Computed values

[r2SCAN] spinel Y2MgS4: ε∞ (r2SCAN) = 4.91
[r2SCAN] AgCuCdGeSe4 in I-4: ε∞ (r2SCAN) = 11.52
[r2SCAN] Bi2O3 in #62: ε∞ (r2SCAN) = 7.62
[r2SCAN] Ca2SiO4 in #227: ε∞ (r2SCAN) = 3.20